Computed values

When the cleavage of the Si–C bond in SiF$_3$-C(SiH$_3$)$_3$ (model cluster for SiC or SiCO) by aqueous HF$_2$⁻ (extra explicit waters: 3, etchant: 1 M, mechanism: associative) is calculated with ωB97M-V/SMD//B3LYP-D4 (remark: this method missed its lab check; no saddle was found, so a constrained structure stands in for it), the relative electronic energy of TS1 (Si–F bond forming, separated reactants = 0) is -19.7 kJ mol⁻¹ and the ΔE$_{el}$ of the Si–C bond-breaking transition state TS3 vs. separated reactants is 16.7 kJ mol⁻¹.

We ran ωB97M-V/SMD//B3LYP-D4 on Mo–O bond cleavage in MoO$_2$(OH)-OMoO$_2$OH (a cluster model of MoO$_3$) by NH$_3$ in aqueous solution (1 M etchant, 3 more waters treated explicitly, bond from the metal to the incoming group forms first) (remark: this method missed its lab check; includes the metal's uptake of water; the metal may hold too few waters; forms with a further bridge, which can be much lower, were left out) and found that its relative electronic energy of TS1 (Mo–N formation and H transfer, separated reactants set to zero) is -72.5 kJ mol⁻¹, its ΔE$_{elec}$ (separated reactants → INT, bond intact, new metal-bound group other than H2O) is -125.7 kJ mol⁻¹ and its electronic energy ΔE of the product complex referenced to the free reactants is -96.5 kJ mol⁻¹.